Computed values

Task: estimate the PBEsol ΔSCF on r2SCAN+rVV10 geometries result for a surface Ni atom (bonded to 4 Si, and to Cl of the adsorbate; 0.2 Å above the adsorbate-free surface's top heavy atom; one of 2 alike) beside reacted MoOCl4 (split into Cl3MoO (on Ni and Si) and Cl (on Si)) on pristine NiSi(010) in the Pnma setting with b as the smallest lattice parameter (adsorbed at a surface density of 0.89 × 10¹⁴ per cm²) (remark: its lab check passed, but had no case like this; the thin slab distorts; the surface is metastable, as it has a lower form; other products may be lower).
Answer: binding energy offset of the nickel 2p3/2 photoemission peak from the substrate's own peak -0.86 eV